Relaxed structures from a DFT study of these cases:
- an O vacancy with added NH near the interface of orthorhombic HfO2(100) on amorphous SiO2
- an O vacancy near the interface of orthorhombic HfO2(100) on amorphous SiO2

They can include metastable forms and reference structures, such as a clean host or a free molecule. Learned potentials proposed many of the starting structures, and made any amorphous part.

A periodic cell (HHf50NO173Si37, charge +1, net moment 1 μB), relaxed in HSE06:
262
Lattice="11.2608 0 0 0.0512 11.2991 0 0 0 25.829" pbc="T T T"
O 9.638 7.973 0.019
O 11.167 10.22 0.033
O 6.713 1.074 0.146
O 2.867 6.01 0.16
O 4.933 7.643 0.218
O 9.27 1.903 0.297
O 0.33 6.759 0.331
O 7.232 8.839 0.272
O 4.862 4.137 0.431
O 2.444 10.916 0.387
Hf 2.401 1.828 0.936
Hf 9.075 4.11 0.944
Hf 1.083 4.95 0.939
Hf 3.543 9.288 1.081
Hf 11.249 8.571 1.185
Hf 4.616 5.872 1.276
Hf 6.803 10.682 1.253
Hf 10.424 0.601 1.424
Hf 5.881 2.784 1.352
Hf 8.191 7.374 1.403
O 4.221 1.594 1.791
O 10.864 3.696 1.845
O 8.754 10.697 1.756
O 6.548 6.179 1.881
O 1.849 8.425 1.901
O 0.941 1.085 2.449
O 7.672 3.317 2.42
O 2.015 3.385 2.432
O 5.322 10.052 2.412
O 8.853 5.584 2.575
O 4.151 7.878 2.645
O 9.887 7.898 2.556
O 6.466 1.01 2.72
O 3.224 5.561 2.657
O 10.994 10.184 2.671
O 0.725 6.111 2.948
O 5.297 3.976 3.042
O 7.48 8.622 3.001
O 3.02 10.675 3.029
O 9.769 1.612 3.112
Hf 4.596 0.503 3.593
Hf 0.262 2.827 3.596
Hf 7.029 5.084 3.632
Hf 2.413 7.286 3.598
Hf 9.235 9.651 3.699
Hf 7.923 1.799 4.006
Hf 3.421 4.044 3.997
Hf 10.266 6.269 4.001
Hf 5.63 8.548 3.959
Hf 1.262 10.825 3.97
O 3.489 1.95 4.472
O 10.307 4.213 4.521
O 5.805 6.491 4.484
O 1.253 8.742 4.508
O 8.066 11.046 4.534
O 0.514 1.274 5.023
O 9.531 8.066 5.046
O 5.044 10.31 5.034
O 7.278 3.545 5.051
O 2.741 5.79 5.103
O 1.672 3.522 5.207
O 8.436 5.796 5.198
O 3.926 8.04 5.248
O 10.67 10.329 5.247
O 6.155 1.285 5.303
O 4.654 4.236 5.717
O 0.17 6.503 5.721
O 6.917 8.785 5.693
O 2.451 11.03 5.723
O 9.13 2.01 5.754
Hf 4.557 6.304 6.249
Hf 0.069 8.586 6.241
Hf 2.299 1.778 6.254
Hf 9.071 4.059 6.264
Hf 6.821 10.842 6.258
Hf 10.324 0.617 6.588
Hf 5.835 2.856 6.639
Hf 1.356 5.096 6.623
Hf 8.086 7.383 6.568
Hf 3.634 9.626 6.603
O 6.4 6.196 7.107
O 1.902 8.518 7.142
O 4.112 1.724 7.198
O 10.893 3.947 7.167
O 8.636 10.781 7.163
O 0.829 1.123 7.595
O 9.857 7.921 7.63
O 7.61 3.414 7.7
O 3.136 5.628 7.662
O 5.401 10.188 7.68
O 8.755 5.651 7.814
O 4.255 7.931 7.847
O 10.995 10.158 7.803
O 6.489 1.143 7.94
O 1.981 3.366 7.9
O 0.764 6.233 8.326
O 7.5 8.509 8.335
O 9.738 1.725 8.419
O 5.25 3.945 8.405
O 3.066 10.769 8.358
Hf 2.479 7.375 8.834
Hf 9.181 9.688 8.837
Hf 4.715 0.619 8.934
Hf 0.183 2.863 8.912
Hf 6.93 5.184 8.871
Hf 1.214 10.798 9.121
Hf 10.178 6.382 9.158
Hf 7.894 1.897 9.305
Hf 3.425 4.006 9.297
Hf 5.683 8.653 9.262
O 5.692 6.582 9.671
O 1.246 8.735 9.699
O 10.317 4.338 9.837
O 3.532 1.95 9.946
O 8.197 11.182 9.927
O 0.598 1.224 10.119
O 2.736 5.787 10.214
O 9.573 8.123 10.217
O 10.657 10.332 10.33
O 5.029 10.396 10.334
O 7.283 3.681 10.379
O 8.396 5.926 10.364
O 3.847 8.139 10.509
O 6.157 1.421 10.581
O 1.615 3.501 10.581
O 6.952 8.916 10.943
O 4.644 4.273 11.024
O 0.088 6.579 10.994
O 2.283 10.852 11.032
O 9.106 2.176 11.12
Hf 4.462 6.346 11.404
Hf 0.075 8.658 11.393
Hf 2.174 1.568 11.474
Hf 9.014 4.232 11.473
Hf 6.751 10.925 11.636
Hf 9.963 0.422 11.654
Hf 1.233 5.2 11.801
Hf 8.18 7.498 11.793
Hf 3.537 9.575 12.049
Hf 5.913 3.033 12.06
O 6.375 6.284 12.131
O 1.895 8.37 12.351
O 10.839 3.91 12.467
O 8.459 11.025 12.566
N 0.324 1.339 12.778
O 2.983 5.822 12.757
O 9.842 8.102 12.829
O 3.488 0.946 12.9
O 8.776 5.753 12.943
O 10.941 10.201 12.898
O 6.112 1.252 13.082
O 4.635 7.703 13.096
O 5.194 10.344 13.095
O 1.927 3.311 13.221
O 7.476 3.763 13.192
H 0.579 0.641 13.477
Si 0.313 2.879 13.458
O 4.554 3.381 13.539
Si 6.095 7.165 13.54
O 7.284 8.202 13.506
Si 4.814 0.527 13.747
O 0.804 5.818 13.724
O 2.53 9.769 13.889
Si 10.252 9.184 13.979
Si 7.822 5.113 14.116
Si 3.189 3.505 14.345
Si 2.281 6.097 14.26
O 6.476 5.952 14.584
O 0.258 8.601 14.783
O 11.082 2.838 14.95
Si 1.826 8.858 15.05
O 2.937 4.893 15.116
O 2.557 7.424 15.113
O 9.152 9.562 15.09
O 4.75 0.686 15.367
O 2.846 2.344 15.424
O 8.713 4.979 15.448
O 0.374 0.371 15.928
Si 11.03 1.838 16.219
Si 4.083 1.84 16.336
O 9.504 7.345 16.432
O 5.01 3.177 16.49
O 1.845 9.596 16.498
O 9.471 1.627 16.573
Si 9.207 8.931 16.602
Si 9.389 5.761 16.709
O 10.776 5.01 17.075
Si 0.612 10.493 17.059
O 7.44 3.109 17.256
O 10.482 9.672 17.302
O 0.544 2.622 17.392
O 7.802 9.156 17.417
Si 5.987 3.618 17.704
O 3.656 1.401 17.835
Si 8.627 2.203 17.824
O 6.043 5.188 18.116
O 8.573 5.571 18.067
Si 11.02 3.816 18.157
O 0.99 11.241 18.44
O 7.983 0.982 18.644
O 9.648 3.118 18.696
Si 7.076 8.922 18.881
O 5.516 2.779 18.996
Si 7.292 5.821 18.977
O 5.461 9.065 19.157
Si 4.225 1.866 19.304
O 7.301 7.388 19.279
O 0.637 4.313 19.38
O 1.263 6.885 19.674
Si 8.441 0.112 19.924
O 7.799 9.958 19.889
Si 0.355 10.922 19.898
O 10.075 11.296 19.898
O 0.516 9.341 20.046
O 4.698 0.56 20.096
O 3.265 2.673 20.347
O 7.431 5.067 20.388
Si 1.154 5.434 20.381
O 3.065 8.722 20.364
Si 1.533 8.223 20.547
Si 4.671 8.786 20.57
O 2.628 5.105 20.913
O 0.995 0.43 21.097
O 8.052 0.913 21.246
O 5.07 4.331 21.2
O 5.169 7.439 21.321
Si 3.553 3.9 21.403
Si 4.687 0.193 21.676
Si 6.57 4.617 21.674
O 0.177 5.525 21.668
O 5.041 9.921 21.666
O 1.069 7.942 22.077
O 7.237 3.271 22.24
O 3.268 0.471 22.337
Si 7.263 1.676 22.392
Si 1.69 0.658 22.522
O 5.775 1.064 22.487
O 6.48 5.774 22.806
Si 0.444 6.634 22.819
Si 5.45 7.025 22.862
O 3.347 3.66 22.998
O 1.372 2.124 23.13
O 4.076 6.697 23.633
O 1.251 10.877 23.641
O 10.346 6.776 23.672
O 6.16 8.222 23.722
O 8.089 1.408 23.763
O 1.601 6.226 23.852
Si 2.494 2.836 24.101
Si 2.817 6.955 24.645
O 3.301 1.733 24.94
O 2.646 8.477 25.159
Si 5.864 8.675 25.223
Si 1.15 11.061 25.224
Si 7.904 1.918 25.253
Si 10.138 6.43 25.253
O 1.864 3.564 25.469
O 10.629 4.782 25.502
O 7.412 3.413 25.619
O 5.196 10.096 25.624
O 0.585 1.223 25.753
O 8.597 5.884 25.807
